First-principles data

Al₈P₃As₄Sb in Pm by SCAN → calculated widest band gap in the vicinity of the Fermi level 1.224 eV, calculated electronic gap between occupied and empty levels 1.224 eV